DFT results

r2SCAN-D4/SMD//B3LYP-D4 predicts that H3PO4-induced Si–N scission of Si(OSiH3)(NH2)2-NHSiH3 (SiON cluster model) in water (3 extra explicit H2O, [etchant] = 1 M, associative pathway) (remark: this method missed its lab check) has a Gibbs energy of the reactant complex relative to the separated reactants (25 °C) of -1.5 kJ/mol, a Gibbs energy of the first transition state relative to the separated reactants (Si-O forms, 25 °C) of 5.2 kJ/mol, a Gibbs energy of the first intermediate relative to the separated reactants (adduct, 25 °C) of -31.2 kJ/mol, a Gibbs energy of the second transition state relative to the separated reactants (H transfer, 25 °C) of -32.1 kJ/mol, a Gibbs energy of the second intermediate relative to the separated reactants (adduct, 25 °C) of -60.2 kJ/mol and a Gibbs energy of the third transition state relative to the separated reactants (Si-O forms, 25 °C) of -36.5 kJ/mol.
PBE0-D3(BJ)/SMD//B3LYP-D4 gives the aqueous oxidation of the Ge-Si bond of Ge(SiH3)(OH)2-SiH3 (a cluster model of SiGe) by HO2⁻ (3 further explicit waters, etchant at 1 mol/L, multistep oxidation) (remark: this method missed its lab check) a Gibbs energy of the reactant complex relative to the separated reactants (25 °C) of 20.4 kJ/mol, a Gibbs energy of the first intermediate relative to the separated reactants (adduct, 25 °C) of 12.8 kJ/mol, a Gibbs energy of the second transition state relative to the separated reactants (Si-O forms and Ge-O breaks, 25 °C) of 26.5 kJ/mol, a Gibbs energy of the second intermediate relative to the separated reactants (with the bond whole, 25 °C) of 6.4 kJ/mol, a Gibbs energy of the third transition state relative to the separated reactants (Ge-Si breaks, 25 °C) of 18.2 kJ/mol and a Gibbs energy of the third intermediate relative to the separated reactants (with the bond broken and nothing in its place, 25 °C) of -1.8 kJ/mol.
PBE0-D3(BJ)/SMD//B3LYP-D4 gives the aqueous cleavage of the Si-N bond of Si(CH2SiH3)(OH)2-NHSiH3 (a cluster model of SiCN) by HF2⁻ (3 further explicit waters, etchant at 1 mol/L, associative path) (remark: this method missed its lab check) a Gibbs energy of the reactant complex relative to the separated reactants (25 °C) of 13.5 kJ/mol, a Gibbs energy of the first transition state relative to the separated reactants (Si-F forms, 25 °C) of 68.9 kJ/mol, a Gibbs energy of the intermediate relative to the separated reactants (adduct, 25 °C) of 15.3 kJ/mol and a Gibbs energy of the product complex relative to the separated reactants (25 °C) of -25.3 kJ/mol.
PBE0-D3(BJ)/SMD//B3LYP-D4 predicts that the aqueous cleavage of the Si-N bond of Si(NH2)2-NH in the ring Si(NH2)2NH(SiH2NH)2 (a cluster model of silicon nitride) by HF with H3O⁺ (associative mechanism, 3 additional explicit waters, preformed etchant complex at 1 mol/L) (remark: this method missed its lab check) has a Gibbs energy of the reactant complex relative to the separated reactants (25 °C) of -36.5 kJ/mol, a Gibbs energy of the first transition state relative to the separated reactants (Si-F forms, 25 °C) of -15.7 kJ/mol, a Gibbs energy of the first intermediate relative to the separated reactants (adduct, 25 °C) of -83.0 kJ/mol, a Gibbs energy of the second transition state relative to the separated reactants (Si-O forms, 25 °C) of -59.3 kJ/mol, a Gibbs energy of the second intermediate relative to the separated reactants (adduct, 25 °C) of -78.7 kJ/mol and a Gibbs energy of the third transition state relative to the separated reactants (2 H transfers, 25 °C) of -62.2 kJ/mol.
ωB97M-V/C-PCM//B3LYP-D4 gives the aqueous cleavage of the Si-Si bond of Si(OSiH3)(SiH3)(OH)-SiH3 (a cluster model of silicon with oxygen) by HF (3 further explicit waters, etchant at 1 mol/L, associative path) (remark: this method missed its lab check) a Gibbs energy of the reactant complex relative to the separated reactants (25 °C) of 21.5 kJ/mol, a Gibbs energy of the intermediate relative to the separated reactants (adduct, 25 °C) of 63.9 kJ/mol, a Gibbs energy of the second transition state relative to the separated reactants (Si-Si breaks and 3 H transfers, 25 °C) of 84.2 kJ/mol and a Gibbs energy of the product complex relative to the separated reactants (25 °C) of -113.8 kJ/mol.
r2SCAN-D4/SMD//B3LYP-D4 predicts that Ge-H oxidation of Ge(GeH3)F2-H (Ge cluster model) by CH3COOOH(aq) (one-step oxidation, [etchant] = 1 M, 3 extra explicit H2O) (remark: this method missed its lab check) has a Gibbs energy of the reactant complex relative to the separated reactants (25 °C) of 22.5 kJ/mol, a Gibbs energy of the transition state relative to the separated reactants (2 Ge-O bonds form, H-O forms, Ge-H breaks, O-O breaks and 2 H transfers, 25 °C) of 66.1 kJ/mol and a Gibbs energy of the product complex relative to the separated reactants (25 °C) of -364.9 kJ/mol.
r2SCAN-D4/SMD//B3LYP-D4 predicts that Si-Si scission by F⁻(aq) (Si model cluster: Si(SiH3)2(OH)-SiH3) (6 extra explicit H2O, [etchant] = 1 M, associative pathway) (remark: this method missed its lab check) has a Gibbs energy of the reactant complex relative to the separated reactants (25 °C) of 7.9 kJ/mol, a Gibbs energy of the first transition state relative to the separated reactants (Si-F forms, 25 °C) of 45.3 kJ/mol, a Gibbs energy of the first intermediate relative to the separated reactants (adduct, 25 °C) of 28.0 kJ/mol, a Gibbs energy of the second intermediate relative to the separated reactants (with the bond broken and a new group on the center, 25 °C) of 52.1 kJ/mol and a Gibbs energy of the product complex relative to the separated reactants (25 °C) of -63.3 kJ/mol.
LC-ωPBE-D3(BJ)/SMD//B3LYP-D4 predicts that the Si(OSiH3)2(SiH3)-SiH3 + OH⁻ reaction in water (Si-Si cleavage, cluster model of Si under native SiO_x) (3 extra explicit H2O, [etchant] = 1 M, associative pathway) (remark: this method missed its lab check) has a Gibbs energy of the reactant complex relative to the separated reactants (25 °C) of 38.2 kJ/mol, a Gibbs energy of the first intermediate relative to the separated reactants (adduct, 25 °C) of 7.6 kJ/mol, a Gibbs energy of the second transition state relative to the separated reactants (Si-Si breaks, 25 °C) of 23.3 kJ/mol, a Gibbs energy of the second intermediate relative to the separated reactants (with the bond broken and a new group on the center, 25 °C) of 5.3 kJ/mol, a Gibbs energy of the third transition state relative to the separated reactants (H transfer, 25 °C) of 2.3 kJ/mol and a Gibbs energy of the product complex relative to the separated reactants (25 °C) of -122.3 kJ/mol.
PBE0-D3(BJ)/SMD//B3LYP-D4 gives the aqueous oxidation of the Si-C bond of SiF3-CH3 (a cluster model of a low-k organosilicate) by H2O2 with F⁻ (extra explicit H2O: 3, etchant: 1 M and preassociated, oxidation: multistep) (remark: this method missed its lab check) a Gibbs energy of the reactant complex relative to the separated reactants (25 °C) of 28.5 kJ/mol, a Gibbs energy of the first transition state relative to the separated reactants (Si-O forms and H transfer, 25 °C) of 38.7 kJ/mol, a Gibbs energy of the intermediate relative to the separated reactants (adduct, 25 °C) of 26.5 kJ/mol, a Gibbs energy of the second transition state relative to the separated reactants (Si-O forms, C-O forms, Si-C breaks, O-O breaks and H transfer, 25 °C) of 122.9 kJ/mol and a Gibbs energy of the product complex relative to the separated reactants (25 °C) of -343.3 kJ/mol.
ωB97M-V/C-PCM//B3LYP-D4 gives the aqueous cleavage of the Si-O bond of Si((CH2)3NH2)(OH)2-OSiH3 (a cluster model of a low-k film or a silane's monolayer) by F⁻ (3 extra explicit H2O, [etchant] = 1 M, associative pathway) (remark: this method missed its lab check) a Gibbs energy of the reactant complex relative to the separated reactants (25 °C) of 25.4 kJ/mol, a Gibbs energy of the first transition state relative to the separated reactants (Si-F forms, 25 °C) of 51.5 kJ/mol, a Gibbs energy of the intermediate relative to the separated reactants (adduct, 25 °C) of 47.3 kJ/mol, a Gibbs energy of the second transition state relative to the separated reactants (Si-O breaks, 25 °C) of 68.6 kJ/mol and a Gibbs energy of the product complex relative to the separated reactants (25 °C) of 38.0 kJ/mol.
LC-ωPBE-D3(BJ)/SMD//B3LYP-D4 gives Si-O bond breaking by F⁻(aq) in SiO2 modeled as a Si(OH)F2-OSiH3 cluster (2 extra explicit H2O, [etchant] = 1 M, associative pathway) (remark: this method missed its lab check) a Gibbs energy of the reactant complex relative to the separated reactants (25 °C) of -5.5 kJ/mol, a Gibbs energy of the first transition state relative to the separated reactants (Si-F forms, 25 °C) of 9.2 kJ/mol, a Gibbs energy of the first intermediate relative to the separated reactants (adduct, 25 °C) of -22.1 kJ/mol, a Gibbs energy of the second intermediate relative to the separated reactants (adduct, 25 °C) of 11.1 kJ/mol, a Gibbs energy of the third transition state relative to the separated reactants (Si-O breaks and 2 H transfers, 25 °C) of 47.8 kJ/mol and a Gibbs energy of the product complex relative to the separated reactants (25 °C) of -19.0 kJ/mol.
ωB97M-V/SMD//B3LYP-D4 predicts that Si–O bond scission in aqueous Si(OH)F2-OSiH3, a molecular model of SiO2, by H2O with the aid of H3PO4 (3 extra explicit H2O, [etchant] = 1 M, associative pathway) (remark: this method missed its lab check) has a Gibbs energy of the reactant complex relative to the separated reactants (25 °C) of 12.6 kJ/mol, a Gibbs energy of the first transition state relative to the separated reactants (Si-O forms, 25 °C) of 38.6 kJ/mol, a Gibbs energy of the first intermediate relative to the separated reactants (adduct, 25 °C) of 33.8 kJ/mol, a Gibbs energy of the second transition state relative to the separated reactants (H transfer, 25 °C) of 40.6 kJ/mol, a Gibbs energy of the second intermediate relative to the separated reactants (adduct, 25 °C) of 39.3 kJ/mol and a Gibbs energy of the third intermediate relative to the separated reactants (adduct, 25 °C) of 40.1 kJ/mol.